Formula; Space group; Case; Method; Result
AlVO₄ (aluminum vanadate); Cmcm; -; DFT-r2SCAN; "lattice constant a 5.498 Å; lattice constant b 8.069 Å; lattice constant c 5.824 Å; density 3.648 g/cm³; mean distance to the nearest neighbour 1.739 Å; shortest distance between two atoms 1.655 Å"
Pd₄Sr₂GeAs₃; C222; Na_Sr defect, substituted fraction x = 1/6; PET-OMat-S (machine-learned potential); substitution energy 1.84 eV